Computed values

Task: estimate the PW91 result for cubic Sr2HfTiO6 [Fm-3m, cubic] (remark: doubtful: the cell and its end members may not have kept one structure).
Answer: energy of mixing from SrTiO3 and SrHfO3 in the Pm-3m structure 4.528 meV/atom